Computed values

At the PBEsol level, Co (space group P63/mmc) (in uniaxial strain normal to (11-20), lateral lattice held) (remark: past the first instability in PBEsol) shows a total magnetic moment of the 2-atom cell at a tensile strain of 12% of 3.34 Bohr magnetons, a total magnetic moment of the 2-atom cell at a tensile strain of 15% of 3.41 Bohr magnetons, a total magnetic moment of the 2-atom cell at a tensile strain of 18% of 3.47 Bohr magnetons, a total magnetic moment of the 2-atom cell at a tensile strain of 21% of 3.53 Bohr magnetons, a total magnetic moment of the 2-atom cell at a tensile strain of 24% of 3.58 Bohr magnetons and a total magnetic moment of the 2-atom cell at a tensile strain of 27% of 3.62 Bohr magnetons.